Relaxed structures from a DFT study of a Si vacancy near the interface of SiO2 on Si(111)

They can include metastable forms and reference structures, such as a clean host or a free molecule. Learned potentials proposed many of the starting structures, and made any amorphous part.

A periodic cell (H12O170Si363), relaxed in HSE06:
545
Lattice="11.5491 13.3358 0 -11.5491 13.3358 0 -0.2515 0.7446 30.4363" pbc="T T T"
Si -2.022 3.613 0.56
Si -2.025 16.937 0.57
Si -0.126 0.27 0.697
Si 1.939 3.447 0.741
Si 0.008 6.899 0.734
Si 3.743 6.927 0.745
Si -5.964 10.327 0.69
Si -1.973 10.256 0.687
Si 5.589 10.324 0.706
Si -3.961 13.534 0.666
Si 7.589 13.536 0.66
Si -0.119 13.615 0.726
Si -1.983 23.581 0.692
Si 1.826 23.596 0.739
Si 1.84 10.275 0.757
Si -7.79 13.718 0.79
Si 3.764 13.726 0.815
Si 1.934 16.781 0.785
Si -5.894 16.929 0.837
Si 5.653 16.922 0.849
Si 0.004 20.218 0.758
Si 3.718 20.239 0.765
Si -3.951 6.838 0.851
Si -3.942 20.178 0.877
Si -3.975 9.155 1.337
Si -0.105 2.497 1.439
Si 7.574 9.156 1.376
Si -9.718 12.508 1.442
Si -3.923 15.791 1.408
Si 7.633 15.794 1.409
Si 1.877 5.717 1.476
Si -1.955 5.796 1.488
Si -7.816 9.135 1.519
Si -0.07 9.135 1.509
Si 3.743 9.144 1.544
Si -5.898 12.512 1.511
Si -2.024 12.47 1.489
Si 1.839 12.518 1.472
Si 5.659 12.516 1.52
Si 9.523 12.464 1.478
Si -0.11 15.837 1.482
Si -1.954 19.114 1.515
Si -0.078 22.456 1.511
Si 1.853 19.035 1.557
Si -5.901 19.144 1.602
Si 5.64 19.142 1.593
Si -7.75 15.829 1.757
Si 3.803 15.832 1.791
Si -3.951 9.138 3.736
Si -0.1 2.485 3.816
Si -1.987 5.795 3.842
Si 1.841 5.778 3.837
Si 7.606 9.142 3.777
Si -9.725 12.482 3.814
Si -2.026 12.474 3.845
Si 1.834 12.497 3.843
Si 9.529 12.47 3.834
Si -3.937 15.789 3.79
Si 7.626 15.8 3.797
Si -7.802 9.123 3.866
Si -0.087 9.146 3.859
Si 3.77 9.141 3.89
Si -5.888 12.476 3.859
Si 5.677 12.488 3.874
Si -0.113 15.819 3.864
Si -5.882 19.141 3.936
Si -1.989 19.105 3.877
Si 1.792 19.066 3.942
Si 5.651 19.144 3.923
Si -0.094 22.455 3.86
Si -7.789 15.815 4.043
Si 3.767 15.815 4.077
Si -3.933 4.691 4.604
Si -0.081 4.689 4.643
Si -5.853 8.046 4.628
Si -2.028 8.036 4.594
Si 1.837 8.016 4.621
Si -3.952 11.338 4.581
Si -7.815 11.357 4.63
Si -0.091 11.382 4.632
Si 7.608 11.352 4.615
Si -2.033 14.7 4.63
Si 9.538 14.696 4.614
Si -3.929 17.999 4.623
Si 1.825 21.325 4.637
Si -2.029 21.351 4.619
Si -0.093 24.693 4.613
Si 3.74 4.718 4.709
Si 5.71 8.04 4.661
Si 3.752 11.376 4.654
Si -9.75 14.686 4.656
Si -5.841 14.683 4.664
Si 1.801 14.696 4.695
Si 5.727 14.695 4.687
Si -0.155 17.974 4.809
Si 3.745 18.048 4.756
Si -3.952 11.306 6.932
Si -3.941 4.703 6.963
Si -0.098 4.701 6.99
Si 3.707 4.723 7.024
Si -5.853 8.033 6.983
Si -2.013 8.038 6.965
Si 1.841 8.039 6.974
Si 5.722 8.026 7.02
Si -7.811 11.347 6.988
Si 7.622 11.348 6.977
Si -0.098 11.398 6.994
Si 3.764 11.373 7.013
Si -9.745 14.684 7.009
Si -5.861 14.676 7
Si -2.072 14.678 6.992
Si 1.802 14.699 7.05
Si 5.711 14.692 7.029
Si 9.535 14.697 6.975
Si -3.965 17.985 6.988
Si -2.015 21.339 6.992
Si 1.823 21.319 6.987
Si -0.096 24.689 6.97
Si 3.728 18.039 7.079
Si -0.256 17.925 7.228
Si -3.957 13.503 7.721
Si -5.919 16.927 7.71
Si -2.024 3.589 7.75
Si 1.807 3.58 7.778
Si -3.928 6.925 7.77
Si -0.079 6.932 7.755
Si 3.769 6.945 7.776
Si -5.871 10.246 7.761
Si -2.008 10.26 7.76
Si 1.82 10.267 7.757
Si 5.702 10.253 7.786
Si -7.802 13.576 7.768
Si -0.14 13.62 7.818
Si 3.762 13.6 7.799
Si 7.631 13.567 7.778
Si 11.437 13.567 7.786
Si 1.791 16.921 7.843
Si 5.693 16.928 7.773
Si -3.912 20.201 7.801
Si -0.1 20.213 7.809
Si 3.774 20.269 7.788
Si -2.005 23.57 7.772
Si 1.812 23.553 7.755
Si -2.289 16.748 8.107
Si -5.807 16.935 10.031
Si -1.99 3.61 10.097
Si 1.864 3.602 10.118
Si -3.887 6.957 10.134
Si -0.033 6.955 10.112
Si 3.811 6.957 10.117
Si 5.756 10.21 10.138
Si -5.82 10.299 10.113
Si -1.974 10.316 10.122
Si 1.811 10.332 10.106
Si -7.784 13.597 10.13
Si -3.923 13.605 10.05
Si 7.633 13.576 10.126
Si 11.447 13.577 10.141
Si 5.736 16.949 10.113
Si 3.849 20.31 10.129
Si -1.979 23.577 10.136
Si 1.837 23.569 10.107
Si 3.783 13.605 10.162
Si -0.195 13.847 10.167
Si 1.861 16.985 10.18
Si -3.753 20.058 10.16
Si -0.004 20.248 10.159
Si -3.704 15.922 10.443
Si -0.077 2.485 10.877
Si -1.952 5.842 10.88
Si 1.895 5.827 10.901
Si -7.749 9.194 10.881
Si -3.889 9.198 10.907
Si -0.074 9.173 10.934
Si 3.761 9.197 10.867
Si -9.714 12.455 10.878
Si -5.836 12.518 10.903
Si 5.725 12.452 10.932
Si -2.02 12.551 10.933
Si 1.77 12.594 10.873
Si -7.726 15.846 10.856
Si 7.655 15.805 10.885
Si 3.813 15.857 10.909
Si -0.247 16.235 10.929
Si -1.711 18.84 10.93
Si -5.809 19.129 10.882
Si 1.957 19.203 10.932
Si 5.742 19.163 10.915
Si -3.84 22.373 10.909
Si 9.528 12.464 10.96
Si -0.073 22.467 10.964
Si -3.741 15.888 12.938
Si -0.055 2.499 13.215
Si -1.937 5.85 13.226
Si -7.752 9.191 13.219
Si 3.779 9.172 13.202
Si -9.698 12.461 13.221
Si 1.835 12.484 13.212
Si 7.689 15.812 13.23
Si -7.69 15.895 13.194
Si -0.047 15.905 13.234
Si 3.856 15.901 13.246
Si -5.822 19.135 13.239
Si -1.882 19.172 13.243
Si 1.904 5.83 13.26
Si -3.883 9.196 13.266
Si -0.081 9.159 13.309
Si -5.812 12.524 13.26
Si -2.029 12.533 13.304
Si 5.724 12.494 13.292
Si 9.521 12.495 13.329
Si 1.926 19.184 13.293
Si 5.725 19.156 13.273
Si -3.876 22.491 13.264
Si -0.067 22.488 13.332
Si -9.624 14.727 13.813
Si 1.914 14.747 13.815
Si -3.852 4.712 13.929
Si 5.716 8.05 13.918
Si -5.821 8.072 13.941
Si -5.708 14.811 13.852
Si -3.825 18.043 13.868
Si -0.024 4.716 14.014
Si 1.885 8.053 14.034
Si -7.749 11.4 14.018
Si -0.11 11.405 14.046
Si 3.775 11.38 14.002
Si 5.751 14.748 14.022
Si -1.95 14.784 14.047
Si -2.013 8.035 14.12
Si 9.601 14.735 14.106
Si 0.011 18.081 14.098
Si -1.995 21.363 14.127
Si 1.907 21.405 14.06
Si -0.095 24.728 14.067
Si -3.934 11.39 14.158
Si 7.61 11.353 14.164
Si -7.743 18.076 14.156
Si 3.814 18.089 14.193
Si -9.593 14.706 16.093
Si 1.942 14.721 16.099
Si -3.831 4.678 16.241
Si 5.708 8.055 16.233
Si -5.746 14.801 16.224
Si -3.822 18.005 16.19
Si -5.832 8.068 16.255
Si 3.747 11.367 16.35
Si 0.006 4.728 16.361
Si 1.897 8.055 16.387
Si -7.783 11.388 16.367
Si -0.163 11.39 16.403
Si 5.74 14.764 16.364
Si 0.028 18.087 16.424
Si 1.91 21.409 16.411
Si -0.159 24.716 16.421
Si -2.053 7.968 16.515
Si -1.926 14.786 16.451
Si 9.629 14.76 16.497
Si -2.049 21.297 16.523
Si 7.56 11.342 16.581
Si -3.983 11.36 16.577
Si -7.749 18.083 16.603
Si 3.806 18.092 16.633
Si -7.672 13.653 16.938
Si -11.449 13.641 17.041
Si 3.81 13.61 17.003
Si 0.085 13.656 17.024
Si 1.844 3.466 17.137
Si -4.078 6.81 17.148
Si 1.777 10.296 17.073
Si -3.904 13.673 17.124
Si -5.709 17 17.11
Si -4.08 20.134 17.114
Si 1.793 23.649 17.097
Si -1.908 3.697 17.227
Si -0.018 6.946 17.156
Si 5.57 10.169 17.245
Si 7.635 13.651 17.159
Si 1.856 16.809 17.17
Si -1.906 17.045 17.221
Si 5.832 16.997 17.155
Si -0.008 20.307 17.189
Si 3.873 7.068 17.282
Si -5.969 10.185 17.262
Si -2.046 10.19 17.288
Si 3.881 20.414 17.301
Si -2.05 23.52 17.298
H -7.643 13.774 18.416
H 3.737 13.65 18.482
O -10.972 13.807 18.618
O 0.545 13.826 18.607
O 1.557 3.002 18.713
O -4.618 6.486 18.697
O 1.654 10.326 18.704
O -4.101 13.881 18.749
O 1.584 16.332 18.742
O -5.379 17.214 18.724
O -4.627 19.794 18.658
O 1.664 23.674 18.727
O 7.45 13.851 18.783
O 6.173 17.231 18.761
O -1.8 3.931 18.865
O 4.155 7.46 18.885
O -6.278 9.876 18.875
O 5.264 9.861 18.858
O -2.002 9.978 18.935
O -1.813 17.267 18.862
O 4.164 20.808 18.901
O -2.016 23.324 18.946
Si 0.196 6.841 19.486
Si -10.322 14.976 19.53
Si 1.212 14.97 19.538
Si 0.195 20.193 19.514
Si -4.971 18.511 19.617
Si 6.585 18.532 19.645
Si 4.558 8.744 19.829
Si -6.983 8.756 19.842
H 1.242 5.861 19.856
H 1.24 19.213 19.885
O -1.261 6.289 20.031
O -1.264 19.624 20.039
O 0.63 8.302 20.095
Si 1.633 9.585 20.129
O -3.566 11.697 20.074
O 7.984 11.698 20.145
Si -3.517 13.304 20.125
O 0.629 21.654 20.124
Si -2.002 4.844 20.199
Si 8.042 13.305 20.165
O -8.982 14.431 20.248
Si -2.011 18.18 20.197
Si 1.641 22.93 20.151
O -2.005 13.808 20.328
O 9.557 13.811 20.339
O 2.534 14.399 20.271
Si -2.639 10.406 20.357
O -3.604 18.274 20.438
Si -2.639 23.735 20.379
O -3.593 4.941 20.456
O 3.163 9.219 20.492
O 3.171 22.561 20.509
O 0.158 1.903 20.707
O 0.134 15.251 20.701
O -6.214 18.704 20.651
O 5.333 18.728 20.667
O -3.545 9.264 21.044
O -5.994 8.508 21.122
O 5.549 8.502 21.11
O -3.548 22.587 21.051
O 1.131 10.668 21.204
O 1.148 24.014 21.23
O -1.482 10.742 21.408
O -4.359 13.83 21.361
O 7.212 13.871 21.393
Si -0.905 14.242 21.418
Si 10.659 14.241 21.427
O -1.466 24.048 21.42
O -1.391 4.174 21.515
O 4.759 14.718 21.548
O -1.413 17.508 21.518
O -6.782 14.734 21.556
Si -8.379 14.797 21.693
Si 3.162 14.783 21.701
O -0.148 12.915 21.93
O -0.153 26.242 21.946
Si -4.815 9.166 22.042
Si 6.725 9.153 22.041
Si -0.105 11.304 22.004
Si -0.102 24.632 22.021
O -8.843 16.289 22.129
O 2.707 16.279 22.128
Si -6.348 18.832 22.262
Si 5.193 18.852 22.276
Si -5.507 14.219 22.383
Si 6.03 14.22 22.393
O 1.401 6.805 22.585
O -5.224 10.624 22.607
O 6.313 10.604 22.621
O -1.529 15.125 22.63
O 10.038 15.131 22.635
O 1.392 20.173 22.601
O -4.913 6.093 22.687
O 3.952 6.427 22.747
O -4.907 19.411 22.679
O -8.905 13.77 22.837
O 3.943 19.78 22.761
Si -1.11 3.36 22.865
O 2.647 13.765 22.857
Si -1.12 16.688 22.862
H 0.622 7.218 22.957
H 0.619 20.592 22.98
O -6.423 17.425 23.055
O 5.118 17.441 23.058
O 0.419 16.775 23.242
O 0.425 3.455 23.261
O -5.941 12.979 23.287
O 5.601 12.96 23.271
O -4.424 8.401 23.435
O -4.932 15.341 23.374
O 6.567 15.333 23.414
O -4.429 21.719 23.429
Si 1.991 3.386 23.522
O 0.024 10.839 23.532
Si 1.983 16.721 23.514
O 0.017 24.165 23.549
Si 2.566 6.332 23.606
Si 2.554 19.679 23.615
Si -5.5 11.564 23.884
Si 6.046 11.557 23.89
Si -4.522 6.896 24.015
Si -4.519 20.215 24.008
O -1.873 4.018 24.111
O 2.47 4.799 24.072
Si -5.555 16.602 24.137
O -1.866 17.342 24.12
O 2.449 18.14 24.056
Si 5.971 16.621 24.153
Si -9.282 14.032 24.398
Si 2.267 14.04 24.414
O -3.131 6.324 24.642
O -9.207 15.62 24.649
O -3.125 19.651 24.638
O -10.797 13.587 24.673
O 0.751 13.596 24.689
O 2.337 15.631 24.652
O -6.732 11.052 24.785
O 4.818 11.059 24.805
O -4.335 17.394 24.805
O 7.21 17.397 24.805
O -4.219 11.738 24.872
O 7.33 11.744 24.873
H -1.696 13.12 24.913
H 9.859 13.082 24.88
O 2.373 7.141 25.006
Si 0.719 10.58 24.953
O 2.297 10.886 24.956
O 2.365 20.468 25.028
Si 0.719 23.904 24.966
O 2.299 24.195 24.954
Si -2.915 4.757 25.064
Si -2.91 18.086 25.068
O -5.742 19.968 25.061
O 5.798 19.975 25.062
O 0.589 9.017 25.285
O -8.246 13.235 25.345
O 0.577 22.343 25.306
O 3.308 13.252 25.362
O -6.527 16.174 25.353
O 4.993 16.234 25.377
Si -8.004 11.652 25.576
Si 3.545 11.667 25.59
Si -0.438 26.386 25.632
Si -0.436 13.06 25.651
O -0.006 11.535 26.033
O 0.009 24.873 26.045
Si 1.47 7.93 26.088
Si 1.459 21.257 26.109
Si -4.032 11.947 26.469
Si 7.532 11.97 26.466
O -2.464 4.633 26.612
O -2.464 17.963 26.618
Si -5.823 19.598 26.641
Si 5.729 19.625 26.648
O -2.627 11.285 26.924
O 8.931 11.29 26.921
O -4.074 13.508 26.869
O 7.508 13.536 26.854
O 10.959 13.956 26.948
Si -6.475 16.576 26.918
Si 5.081 16.615 26.944
O 0.338 7.132 26.956
O -0.559 13.941 26.987
O -5.779 18.034 27.02
O 5.8 18.065 27.048
O 0.331 20.455 26.977
O -4.523 7.065 27.169
O 2.464 8.577 27.191
O -7.79 11.433 27.167
O 3.759 11.447 27.181
O -4.515 20.33 27.193
O 2.449 21.906 27.213
O 4.359 6.797 27.276
O -5.201 11.192 27.258
O 6.357 11.254 27.279
O 4.357 20.145 27.286
O -7.929 16.634 27.591
O 3.639 16.681 27.642
O -5.641 15.462 27.72
O 5.913 15.474 27.712
O -0.625 3.139 27.805
O -0.926 9.369 27.793
O -3.071 15.72 27.797
O 8.478 15.738 27.819
O -0.625 16.471 27.807
O -0.928 22.692 27.818
Si -2.136 3.699 27.895
O -9.993 15.098 27.936
O 1.574 15.129 27.949
Si -2.14 17.02 27.896
Si -0.041 1.647 28.048
Si 3.755 8.078 28.027
O 4.881 9.225 28.023
Si -6.553 10.82 28.017
Si 5.008 10.829 28.011
Si -4.265 14.674 27.968
Si 7.289 14.686 27.965
O -2.086 7.046 28.081
Si -0.649 7.783 28.071
O -6.71 9.221 28.109
Si -2.238 10.268 28.114
Si -0.021 14.992 28.069
O -2.084 20.369 28.113
Si -0.649 21.107 28.099
Si 3.727 21.397 28.063
Si -2.25 23.59 28.105
O -3.489 22.553 28.249
Si -3.578 7.624 28.313
O -3.471 9.233 28.313
Si -3.581 20.944 28.316
Si -8.869 15.961 28.704
Si 2.689 15.987 28.736
O -2.333 4.42 29.336
O -2.34 17.729 29.345
O -0.474 1.068 29.491
O -0.012 7.616 29.538
O 3.386 7.689 29.538
O -2.057 11.102 29.481
O 5.059 11.331 29.535
O -6.485 11.375 29.523
O -4.253 14.078 29.465
O 7.285 14.078 29.458
O -0.445 14.431 29.521
O -2.097 24.409 29.484
O 1.982 3.807 29.586
O -8.05 14.905 29.629
O 1.976 17.154 29.627
O -0.005 20.93 29.563
O 3.331 20.961 29.557
O -4.266 7.187 29.689
H 1.611 10.984 29.703
O 3.504 14.923 29.656
O -4.257 20.553 29.711
H 1.581 24.296 29.684
H -6.304 17.698 29.794
H 5.232 17.678 29.807
